SrBe₃O₄ (space group P6̄2c, #190) was studied in r2SCAN meta-GGA, where its shear modulus equals 84.9 GPa and its E-modulus equals 214 GPa.
Interstitial H in Ba3SiTe5 (space group P4/ncc) was studied in r2SCAN, against HSE06's band edges, where its donor level below the CBM equals 0.67 eV, its acceptor transition level relative to the valence band maximum equals 0.78 eV, its deepest defect level measured from the nearest band edge equals 0.67 eV and its formation energy of H_i⁺ at the VBM equals 0.47 eV.
CaTbAlTe4 (space group Pnma) was studied in r2SCAN+rVV10, where its volumetric mass density equals 5.02 g/cm3 and its decomposition energy (negative if stable) equals 29 meV/atom.
Dilute-limit Cu incorporation in NbVB₂ (space group Cmcm, #63) was studied in r2SCAN meta-GGA, where its E_sol(Cu) equals 2.00 eV, its E_sol(Cu) at the solubility limit equals 2.00 eV, its ΔV_rel(Cu) equals 8.1 Å³ and its change in heat of solution ΔH_sol on going from the elemental reference to saturation equals 0.00 eV.
Na₇O₂(PO₄) (space group P2₁3, #198) was studied in DFT (PBEsol), where its shear modulus equals 23 GPa and its E-modulus equals 60 GPa.
Within DFT (PBEsol), Ba4As3 (space group I-43d) is found to have a shear modulus of 16 GPa and an E-modulus of 41 GPa.
K2NaVSe4 (space group Fddd) was studied in r2SCAN+rVV10, where its volumetric mass density equals 3.20 g/cm3, its decomposition energy (negative if stable) equals 37 meV/atom and its atomization energy per atom equals 3.50 eV/atom.
Within r2SCAN+D4, metatelluric acid (space group P2₁/c, #14) is found to have a heat of formation of -1.02 eV/atom.
Within r2SCAN meta-GGA, the (211) NaBaHfSbO₆ surface (space group F4̄3m, #216) is found to have a surface energy γ of 1.54 J/m².
Ca₂ScO₃ (space group Immm, #71) was studied in r2SCAN meta-GGA, where its shear modulus equals 96 GPa and its E-modulus equals 234 GPa.
the (101̄2) La₂Th₃Ge₃C surface (space group P6₃/mcm, #193) was studied in r2SCAN meta-GGA, where its surface energy γ equals 1.04 J/m².
ZnSnSbP (space group Cc, #9) was studied in r2SCAN+rVV10, where its bulk modulus B equals 61 GPa.